DFT results

Calculations on an isolated slab with 12 metal-atom layers built from bulk P42/nmc HfO$_2$ in the (100) orientation (3.6 x 3.6 x 5.2 Å reference cell for hkl, uncovered surfaces) with r2SCAN+rVV10 (remark: not checked against measurements; it may have no barrier to the lower form; only metastable) yield an avg. bond length (cation layer no. 1 from the higher-vacuum-level surface) of 2.127 angstrom, an avg. bond length (cation layer no. 2 from the higher-vacuum-level surface) of 2.124 angstrom, an avg. bond length (cation layer no. 3 from the higher-vacuum-level surface) of 2.164 angstrom, an avg. bond length (cation layer no. 4 from the higher-vacuum-level surface) of 2.141 angstrom, an avg. bond length (cation layer no. 5 from the higher-vacuum-level surface) of 2.150 angstrom and an avg. bond length (cation layer no. 6 from the higher-vacuum-level surface) of 2.139 angstrom.
Calculations on a Ta atom (bonded to 5 Cl, and to O of the surface) of intact adsorbed TaCl5 on amorphous Al$_2$O$_3$ with a surface OH density of 7.2 nm⁻² (θ = 0.90 nm⁻²) with r2SCAN+rVV10 (remark: one small patch, and a learned potential made the glass; the surface is metastable, as it has a lower form; a bond of the surface opens) yield a shortest Ta–Cl bond of 2.28 angstrom, a distance from Ta to its farthest bonded Cl neighbor of 2.54 angstrom, a distance from adsorbate Ta to the bonded surface O atom of 1.84 angstrom and a z − z(top heavy atom of the adsorbate-free surface) of 1.1 angstrom.
With PBEsol, we obtain for diffusion of the Si self-interstitial along the coincidence interface of tetragonal MoSi2(110) with N-terminated wurtzite AlN(000-1) (matched at 4:9 surface cells, rotated by 0.1°, AlN strained by -2.8% and -3.1%) (remark: the same calculation in r2SCAN missed its lab check; an idealized interface) a defect segregation energy with respect to bulk MoSi$_2$ (negative = bound) of -5.37 eV.
Calculations on F atom loss from gaseous SiHFClBr to form SiHClBr with CCSD(T)//ωB97X-D3(BJ) (remark: not checked against measurements) yield a BDE at 0 K of 6.62 eV.
Calculations on the Σ19 (331)[1-10] symmetric tilt grain boundary in fcc Cu with r2SCAN + Landauer transport (remark: this method missed its lab check) yield a resistance–area product (RA) of 0.256 fΩ m², a mean electron reflectance of 22.8 % and a Landauer conductance per unit area of 0.8921 ×10¹⁵ S/m².
With r2SCAN with semicore states, we obtain for a Ga atom (bonded to 4 O at 1.79 to 1.92 Å) in amorphous InGaZnO$_4$ quenched at 3 K/ps (defect-free, melt-quenched sample 5) (remark: such values missed their lab check; a learned potential made the glass; the sign means little, as η is near 1) a C_Q (e²qQ/h) of ⁷¹Ga of -27.9 MHz.
Calculations on the reaction HfCl4 → HfCl3* + Cl* at a full inhibitor layer of aniline (bound by aniline → C6H6N* + ½ H2; 2.0 per nm²), less one molecule per cell, on bare Co(0001) surface (1.47 nm² supercell, gas pressure 10 Pa) with transition-state theory on rev-vdW-DF2//r2SCAN+rVV10 (remark: not checked against measurements; an unconfirmed saddle; the product can fall back, so it assumes a further step that takes 1 s; with estimated vibrations) yield a log10 of the net rate per site in s⁻¹ at 150 °C, for this reaction in the absence of competing ones of -0.3, a log10 of the net rate per site in s⁻¹ at 250 °C, for this reaction in the absence of competing ones of 0.0 and a log10 of the net rate per site in s⁻¹ at 350 °C, for this reaction in the absence of competing ones of 0.2.
Calculations on W migration by the vacancy mechanism in CuAl2 [I4/mcm] (on Al's site, paired with a vacancy of Al, rich limits set by the pure elements or spontaneous vacancies, ignoring other compounds) with PBEsol on r2SCAN geometries (remark: the same calculation in r2SCAN missed its lab check; diffusion in real samples may be far faster) yield a diffusion activation energy at the equilibrium vacancy concentration under Cu-rich conditions of 2.18 eV and a diffusion activation energy at the equilibrium vacancy concentration under Al-rich conditions of 2.44 eV.
With r2SCAN+rVV10, we obtain for the reaction Hf(NMe2)4 → C8H23HfN4* + H* (by C-H scission; Hf(NMe2)4 = tetrakis(dimethylamido)hafnium) at a full inhibitor layer of (dimethylamino)trimethylsilane (bound by SiMe3(NMe2) → SiC5H14N* + ½ H2; 2.0 per nm²) on bare W(110) surface (in-plane cell area 1.48 nm²) (remark: an unconfirmed saddle; the inhibitors move aside, over an unknown barrier) a r‡(C–H) for the reacting atoms of 1.65 angstrom, a r‡(H–W) for the reacting atoms of 2.26 angstrom and a r‡(C–W) for the reacting atoms of 2.54 angstrom.
Calculations on a surface N atom (bonded to 4 Ta, and to B of the adsorbate; 0.2 Å above the adsorbate-free surface's top heavy atom) beside reacted B2H6 (rearranged) on clean cubic TaN(100) in a distorted geometry (θ = 0.65 nm⁻²) with r2SCAN+rVV10 (remark: the thin slab distorts; the surface is metastable, as it has a lower form; other products may be lower) yield a shortest N–Ta bond of 2.21 angstrom, a distance from N to its farthest bonded Ta neighbor of 2.28 angstrom and a surface–adsorbate N–B bond length of 1.50 angstrom.
With r2SCAN+rVV10 on rev-vdW-DF2 geometries, we obtain for an ordered monolayer of the thiol C10H5F17S (R-SH → RS* + H*, R = 1H,1H,2H,2H-perfluorodecyl, H* on a surface anion) on bare wurtzite ZnO(10-10) (remark: not checked against measurements; a small difference, which magnifies errors) a reaction energy per additional molecule as coverage goes from 1.99 to 2.39 nm⁻² (negative if favourable) of -3.1 eV and a reaction energy per additional molecule as coverage goes from 2.39 to 2.98 nm⁻² (negative if favourable) of -2.8 eV.
Calculations on the reaction N-H* + Mo(MeCp)(CO)2(NO) → N-Mo(CO)2(NO)* + MeCpH (Mo(MeCp)(CO)2(NO) = dicarbonyl(methylcyclopentadienyl)(nitrosyl)molybdenum) on NH$_2$/NH$_3$-terminated AlN(0001), with NH$_2$ on 3/4 and NH$_3$ on 1/4 of the topmost Al atoms (in-plane cell area 1.00 nm²) with optB88-vdW//r2SCAN+rVV10 (remark: r2SCAN+rVV10 missed its lab check on barriers; a higher saddle may lie on the way; the polar slab has an unscreened field) yield an E$_{TS}$ − E$_{IS}$, with the adsorbed state as initial state (IS) of 2.90 eV and an apparent activation energy relative to the separated reactants of 2.08 eV.
With PBEsol on HSE06 geometries, we obtain for a nearest-neighbor N$_{\mathrm{O}}$–P$_{\mathrm{Si}}$ pair in alpha-quartz silica [P3$_2$21, No. 154] (charge -1, spin 1/2, about C1 symmetry, nucleus: Si with 4 O at 1.61 to 1.62 Å, 3.03 Å from the atom with the most spin) (remark: this charge is never the stable one; the isotropic part lacks core polarization) an isotropic ²⁹Si hyperfine parameter A$_{iso}$ of -35.3 MHz and a ²⁹Si anisotropic hyperfine parameter b (with A∥ = a + 2b) of -1.21 MHz.
Calculations on the third transition state in the aqueous cleavage of the Si-Si bond of SiH-Si across the dimer of a nine-atom cage cut from Si(100) and capped with H (a cluster model of silicon) by HF2⁻ (3 further explicit waters, etchant at 1 mol/L, associative path; at this point: H transfer) with ωB97M-V/SMD//B3LYP-D4 yield an IAO partial charge of the central Si of 0.72 e and an IAO-derived partial atomic charge on the Si being displaced of -0.21 e.
With unimolecular rate theory on ωB97M(2)//PBE0-D3(BJ), we obtain for gaseous Al(CH3CH(CH2)CH3)2(N(CH3)2) (10 Pa in 100 Pa of N2) (remark: the same calculation in ωB97M-V missed its lab check on main-group rates) a log10(k$_{tot}$/s⁻¹) for one-step unimolecular decomposition at 100 °C of -6.8, a log10(k$_{tot}$/s⁻¹) for one-step unimolecular decomposition at 200 °C of -2.6, a log10(k$_{tot}$/s⁻¹) for one-step unimolecular decomposition at 300 °C of 0.2, a log10(k$_{tot}$/s⁻¹) for one-step unimolecular decomposition at 400 °C of 2.2 and an onset temperature of one-step unimolecular decomposition, criterion k$_{tot}$ = 0.01 s⁻¹ of 220 °C.
With optB88-vdW//rev-vdW-DF2, we obtain for MoH2Cp2 adsorbed on Mo(110) precovered with 4.6 H per nm² (slab cell with a surface area of 1.75 nm²) (remark: the same calculation in rev-vdW-DF2 missed its lab check on clean surfaces) a ΔE$_{ads}$ (negative for stable adsorption) of -4.30 eV.
With PBEsol, we obtain for the band of the antisymmetric Si-N stretch of NH bonded to two Si (one mode per cell) at the reacting site after the step N-H* + SiMe3Cl → N-SiMe2Cl* + CH4 on NH$_2$/NH-terminated β-Si$_3$N$_4$(0001) (6.0 NH$_2$ nm⁻², 6.0 NH nm⁻²) (1.5 nm² per periodic cell) (remark: not checked against measurements; the product may have lower forms; rough, from few k-points) an I$_{IR}$ per cell (in-plane, x + y) of 110 km/mol.
Calculations on Cd adatom on free-standing graphene with a divacancy having 4 edge C atoms substituted by N (at the top of the penetration barrier) with r2SCAN+rVV10 yield a distance from the sheet's mid-plane of 0.00 angstrom, a Bader charge of Cd of 1.20 e, a Hirshfeld spin moment of Cd of 0.00 μB, a total spin moment of the cell of 0 μB, a distance of closest approach between Cd and N atoms of 2.06 angstrom and a deformation energy, E$_{def}$, of the 2D sheet of 1.09 eV.
With r2SCAN, we obtain for an In atom (bonded to 4 O and 1 H; to 5 O without the defect; 1.93 Å from the defect) at interstitial H (charge -1; as H on metal; nearest metals In at 1.9 Å, In at 1.9 Å, In at 2.9 Å, Zn at 3.3 Å and Ga at 3.4 Å) in a-In–Ga–Zn–O with cation ratio In:Ga:Zn = 2:1:1 (remark: not checked against measurements; a learned potential made the glass; usually not the lowest form at this charge; without the cell's charged background, about 0.2 eV higher per unit of positive charge; with the core hole its sign may differ) a ΔE$_B$(In 1s, initial state) with respect to the pristine-film In average of 0.03 eV and an initial-state chemical shift of the In 1s XPS binding energy from the same atom's defect-free value of 0.40 eV.
With r2SCAN, we obtain for Cl on the Si site at the coincidence interface between B20 CoSi(001) and N-terminated TiN(111) (interfacial solute density of one atom per 1.15 nm², 6:15 surface cells in coincidence at 0°, TiN side strained by 1.5% and -2.4%) (remark: not checked against measurements; an idealized interface, with no sites tried inside the TiN; the host has moments that may be an artifact; the interface was relaxed in a higher electronic state) a free surface segregation energy, bulk CoSi substitutional site → CoSi fracture surface (negative when surface-bound) of -5.32 eV.
Calculations on wurtzite Al$_{0.83}$Sc$_{0.17}$N doped with 8.33% La on the cation sites (no applied stress, one SQS realization with cell contents Al$_{36}$Sc$_8$La$_4$N$_{48}$) with r2SCAN (remark: the same calculation in r2SCAN+rVV10 missed its lab check) yield a thickness-mode electromechanical coupling coefficient kt² of 11.5 %.
Calculations on an O atom (bonded to 1 In and 2 Ga; 3.95 Å from the defect) at an O vacancy holding two H (charge 0; as two H on metals; the missing O was bonded to 1 Ga and 3 Zn; nearest metals Zn at 1.7 Å, Zn at 1.9 Å, Zn at 1.9 Å, Ga at 2.4 Å and In at 3.5 Å) in a-In–Ga–Zn–O with cation ratio In:Ga:Zn = 1:2:1 with r2SCAN (remark: such values missed their lab check; a learned potential made the glass; includes a lasting rearrangement of the glass) yield a ¹⁷O QCC (C_Q) of 6.16 MHz and an electric field gradient asymmetry parameter of 0.49.
With r2SCAN+rVV10, we obtain for an isolated slab with 4 metal-atom layers built from bulk P42/nmc Hf$_{0.5}$Zr$_{0.5}$O$_2$ in the (001) orientation (indices in the a, b, c = 3.6, 3.6, 5.2 Å setting, Hf/Zr alternating plane by plane, after adsorption of 2 H$_2$O per side per 26 Å² cell) (remark: not checked against measurements; it may have no barrier to the lower form; only metastable) a total energy referenced to the bulk monoclinic (P21/c) crystal and isolated H$_2$O molecules at T = 0 K of 92.3 meV per cation and an energy relative to the most stable structure found for this film of 73 meV per cation.
Calculations on a C atom (bonded to 3 H and C) of intact adsorbed acetic acid on Si-terminated bare CoSi$_2$(111) surface (outermost trilayer Si-Co-Si) (θ = 0.91 nm⁻²) with r2SCAN on r2SCAN+rVV10 geometries (remark: at best metastable, as a reacted form is lower) yield a ground-state q$_{Bader}$(C) of 0.06 e.
With ωB97M-V//ωB97X-D3(BJ), we obtain for the gas-phase reaction SiCl(CH3)3 + cyclo[OSiH2OSiH2OSiH2] → Si(CH3)3(OSiH2OSiH2OSiH2Cl) (second reactant: a molecular model of a siloxane ring of three Si; surface modeled: silica) (remark: not checked against measurements) a ΔH$_{rxn}$ at 298 K of -22.6 kJ/mol, a ΔG$_{rxn}$ (100 °C, 1 bar) of 30.6 kJ/mol, a ΔG$_{rxn}$ (200 °C, 1 bar) of 46.4 kJ/mol, a ΔG$_{rxn}$ (300 °C, 1 bar) of 62.3 kJ/mol and a ΔG$_{rxn}$ (400 °C, 1 bar) of 78.2 kJ/mol.
With r2SCAN+rVV10 with HSE06 band edges + a polaron self-interaction correction, we obtain for the K$_{\mathrm{In}}$ defect in zinc-blende indium phosphide [F$\bar{4}$3m, No. 216] (optimal growth conditions for doping, K at -0.86 eV and In at -0.34 eV on a chemical-potential scale where the pure elements are 0) (remark: not checked against measurements) an E$_{form}$ at the VBM (q = -1) of 4.14 eV and a defect formation energy E^f for a mid-gap Fermi level of 3.43 eV.
Calculations on Cl at the Σ7(321)[$\bar{1}$11] symmetric tilt GB in fcc Rh (segregant areal density 1.23 nm^-2) with r2SCAN (remark: this method missed its lab check) yield a strongest-binding-site segregation energy, relative to the most stable site in bulk Rh (negative if bound) of -1.62 eV.
Calculations on the reaction Si2H6(g) → SiH3* + SiH3* (dissociative adsorption) at two bonded surface atoms (bare Si and bare Si) on otherwise H-covered Si(110) (1.25 nm² cell) with r2SCAN+rVV10 yield a Si-Si distance at the transition state (a bond that the reaction forms, shorter of two) of 2.54 Å, a Si-Si distance at the transition state (a bond that the reaction forms, longer of two) of 2.55 Å, a d(Si–Si) at the TS (bond cleaved) of 2.40 angstrom and a lower bound on the imaginary frequency of the transition state of 158 1/cm.
With r2SCAN+rVV10 with HSE06 band edges, we obtain for the Cu$_{\mathrm{i}}$ defect in cubic ordered InAs$_{0.25}$P$_{0.75}$ [P$\bar{4}$3m, No. 215] (ordered alloy, at the chemical-potential limit that minimizes the defect formation energy, μ_Cu = 0 eV referenced to the element) (remark: a lower state may be missing; not checked against measurements) an E$_{form}$ at the VBM (q = +1) of 0.39 eV and a defect formation energy E^f for a mid-gap Fermi level of 0.96 eV.
With LAK on r2SCAN geometries, we obtain for an In atom (bonded to 6 O and 1 H; to 6 O without the defect; 2.17 Å from the defect) at interstitial H (charge -1; as H on metal; nearest metals In at 2.0 Å, Ga at 2.1 Å, In at 2.2 Å, Ga at 2.6 Å and Ga at 3.0 Å) in a-In–Ga–Zn–O with cation ratio In:Ga:Zn = 2:2:1 (remark: such values missed their lab check, which had only other elements; a learned potential made the glass; usually not the lowest form at this charge) a ¹¹⁵In C_Q of -279 MHz.
With PBE0-D3(BJ)//ωB97X-D3(BJ) (ωB97X-V for some structures), we obtain for the gas-phase oxidative addition Ru(cymene) + NH3 → RuH(cymene)(NH2) (cymene: p-cymene) (remark: the same calculation in ωB97M-V missed its lab check on activation energies) a singlet TS enthalpy relative to isolated reactants (T = 298 K) of 14.5 kJ/mol.
Calculations on a pair of neutral Sb and Ir atoms in vacuum (lowest state identified, spin-unrestricted SCF) with scalar-relativistic r2SCAN yield a ⟨S²⟩ at 1.5 Å of 0.00, a ⟨S²⟩ at 1.6 Å of 0.00, a ⟨S²⟩ at 1.8 Å of 0.00, a ⟨S²⟩ at 2 Å of 0.00 and a ⟨S²⟩ at 2.2 Å of 0.00.